* amorphous InGaZnO4 cooled from the melt at 270 K/ps, Zn atom (neighbours O at 1.91, 1.95 and 2.00 Å; H at 1.69 Å; nearest metal Zn at 3.02 Å; 1.69 Å from the defect) at an O vacancy holding one H (charge -1; as H on metal; the missing O was bonded to 2 In and 2 Zn; nearest metals Zn at 1.7 Å, Zn at 1.9 Å, In at 2.7 Å, In at 2.7 Å and Ga at 3.2 Å): r²SCAN ΔSCF (remark: not checked against measurements; a learned potential made the glass; metals trap two of the electrons, and in HSE06 such forms are almost never as stable as charge +1; includes a lasting rearrangement of the glass; without the cell's charged background, about 0.2 eV higher per unit of positive charge) Zn 2p core-level binding energy shift relative to the Zn average in the defect-free film 0.08 eV